First-principles data

* bixbyite In2O3 (Ia-3, #206), complex of Ga on the In site and Ga on the In site (Ga_{In}–Ga_{In}), charge +1, spin 1/2, on the In site with 6 O at a mean 2.18 Å and the In site with 6 O at a mean 2.19 Å, about C1 symmetry, nucleus: In with 6 O at 2.13 to 2.21 Å, 2.19 Å from the atom with the most spin: HSE06 (remark: the isotropic part lacks core polarization) isotropic part of the ¹¹⁵In hyperfine interaction -114 MHz, anisotropic ¹¹⁵In hyperfine interaction constant b (A∥ = a + 2b) -3.12 MHz